AlB2-type MgB2 (P6/mmm), -0.8% uniaxial strain along [0001] by PBE → in-plane ρλ product 8.581 10⁻¹⁶ Ω m², product of resistivity and electron mean free path along the c direction 10.25 10⁻¹⁶ Ω m², E(ε) − E(0) 0.497 meV per atom, σ (uniaxial, tension positive) -2.275 GPa
body-centered cubic Li, (001) biaxial strain, ε = +0.8% by r2SCAN → in-plane ρλ product 9.635 10⁻¹⁶ Ω m², product of resistivity and electron mean free path along the c direction 9.605 10⁻¹⁶ Ω m², E(ε) − E(0) -0.185 meV per atom, mean in-plane stress (negative in compression) -0.078 GPa
YGa2 (P6/mmm), at 4 GPa by r2SCAN → in-plane ρλ product 13.93 10⁻¹⁶ Ω m², product of resistivity and electron mean free path along the c direction 17.81 10⁻¹⁶ Ω m²
BMo (P-6m2) by r2SCAN → in-plane ρλ product 6.662 10⁻¹⁶ Ω m², product of resistivity and electron mean free path along the c direction 3.982 10⁻¹⁶ Ω m²
AlNi (R-3m) by PBEsol → in-plane ρλ product 11.22 10⁻¹⁶ Ω m², product of resistivity and electron mean free path along the c direction 6.671 10⁻¹⁶ Ω m²
WP (P63/mmc) by PBEsol → in-plane ρλ product 13.08 10⁻¹⁶ Ω m², product of resistivity and electron mean free path along the c direction 7.027 10⁻¹⁶ Ω m²
hcp Ag (P6_3/mmc), at a pressure of 3 GPa by LDA → in-plane ρλ product 7.660 10⁻¹⁶ Ω m², product of resistivity and electron mean free path along the c direction 8.355 10⁻¹⁶ Ω m²
tetragonal C2La, (001) biaxial strain, ε = +1.2% by r2SCAN → in-plane ρλ product 15.57 10⁻¹⁶ Ω m², product of resistivity and electron mean free path along the c direction 9.544 10⁻¹⁶ Ω m², E(ε) − E(0) 3.156 meV per atom, mean in-plane stress (negative in compression) 2.414 GPa
epsilon-H2Hf by PBEsol → in-plane ρλ product 18.99 10⁻¹⁶ Ω m², product of resistivity and electron mean free path along the c direction 18.06 10⁻¹⁶ Ω m²
L12 Cu3Pt, -1.2% uniaxial deformation along [001] by r2SCAN → in-plane ρλ product 8.702 10⁻¹⁶ Ω m², product of resistivity and electron mean free path along the c direction 8.464 10⁻¹⁶ Ω m², E(ε) − E(0) 0.474 meV per atom, σ (uniaxial, tension positive) -1.012 GPa
Mo, under uniaxial strain of +3% in the [111] direction, other dimensions fixed by PBE → in-plane ρλ product 6.139 10⁻¹⁶ Ω m², product of resistivity and electron mean free path along the c direction 6.048 10⁻¹⁶ Ω m²
D022 Al3Nb by PBEsol → in-plane ρλ product 78.96 10⁻¹⁶ Ω m², product of resistivity and electron mean free path along the c direction 65.62 10⁻¹⁶ Ω m², ν (Hill average) 0.176, longitudinal acoustic velocity (polycrystalline average) 7.800 km s⁻¹, transverse acoustic velocity v_T in polycrystalline form 4.889 km s⁻¹, θ_D from elastic constants 640.7 K
N3VW2 (P-6m2) by PBEsol → in-plane ρλ product 7.466 10⁻¹⁶ Ω m², product of resistivity and electron mean free path along the c direction 7.258 10⁻¹⁶ Ω m², ν (Hill average) 0.260, longitudinal acoustic velocity (polycrystalline average) 7.114 km s⁻¹, transverse acoustic velocity v_T in polycrystalline form 4.052 km s⁻¹, θ_D from elastic constants 632.4 K
gamma AlTi, at a pressure of 5 GPa by PBEsol → in-plane ρλ product 7.704 10⁻¹⁶ Ω m², product of resistivity and electron mean free path along the c direction 9.827 10⁻¹⁶ Ω m²
AlCMo2 (P-6m2), constrained to the Mo2CSi lattice by r2SCAN → in-plane ρλ product 8.961 10⁻¹⁶ Ω m², product of resistivity and electron mean free path along the c direction 21.71 10⁻¹⁶ Ω m²
hcp Sc, -4.5% uniaxial deformation along [0001] by r2SCAN → in-plane ρλ product 14.12 10⁻¹⁶ Ω m², product of resistivity and electron mean free path along the c direction 5.146 10⁻¹⁶ Ω m², E(ε) − E(0) 14.82 meV per atom, σ (uniaxial, tension positive) -4.274 GPa